At the r2SCAN level, PdSe (Fm-3m) shows a calculated energy gap of 0.0 eV. When PdSe (B34, P42/m) is measured, the band gap is 0.2 eV (polycrystal, thermal gap, n-type).
According to SG4, CoCu$_{3}$Al$_{6}$ (P3m1, no. 156) (uniaxial strain ε = -1.5% along [1$\bar{1}$00]) has a calculated energy gap of 0.0 eV.
At the MN12-SX level, LiYI4 (P21/m) shows a calculated energy gap of 2.2 eV.
At the r2SCAN level, MoRu$_{2}$Al$_{6}$ (Fmmm, no. 69) (under biaxial strain of +1% in the (001) plane) shows a calculated energy gap of 0.0 eV.
At the HSE06 level, CaCo$_{2}$As$_{2}$ (I4/mmm, no. 139) (using the YCo$_{2}$As$_{2}$ cell parameters) shows a calculated energy gap of 0.0 eV.
According to ωB97X, NaLiZnTe$_{2}$ (P3m1, no. 156) (under biaxial strain of +1.5% in the (0001) plane) has a calculated energy gap of 5.7 eV.
According to HSE06, BaSrGeS4 (P21/m) (-1.6% uniaxial strain along [100]) has a calculated energy gap of 3.7 eV.
At the BEEF-vdW level, C20H18N4 (P-1) shows a calculated energy gap of 1.9 eV.
According to r2SCANh, Sb$_{2}$Te$_{3}$ (Fmm2, no. 42) has a calculated energy gap of 0.5 eV. In the lab, Sb2Te3 (phase not stated) shows a band gap of 0.3 eV (thermal gap, slowly crystallized samples; zero gap also reported).
At the r2SCAN0 level, FeC$_{4}$O$_{4}$ (Ibam, no. 72) shows a calculated energy gap of 4.2 eV.
At the AM05 level, Li2MgCl4 (Cmmm) shows a calculated energy gap of 5.9 eV.
At the HSE06 level, BeCu$_{2}$GeS$_{4}$ (Aem2, no. 39) shows a calculated energy gap of 2.0 eV.
According to r2SCAN, Au$_{4}$Ag$_{4}$Ge (I4/mmm, no. 139) (using the Au$_{4}$Ag$_{4}$Sn cell parameters) has a calculated energy gap of 0.0 eV.
At the BEEF-vdW level, Bi$_{2}$SbS$_{4}$ (Imma, no. 74) (uniaxial strain ε = +2% along [100]) shows a calculated energy gap of 0.0 eV.
According to PBEsol+DMFT, Ni$_{3}$CuAl$_{4}$ (Pmmm, no. 47) has a calculated energy gap of 0.0 eV.
According to revPBE0, RbFeO$_{6}$I (P312, no. 149) (at 20 GPa) has a calculated energy gap of 4.1 eV.